Simulation summary

formula	case	theory	remark	¹⁷O C_Q [MHz]
amorphous In-Ga-Zn oxide (In:Ga:Zn = 1:3:6)	O atom (bonded to 4 Zn at 1.90 to 1.98 Å), defect-free, quenched sample 2	r2SCAN with semicore states	such values missed their lab check; a learned potential made the glass	1.86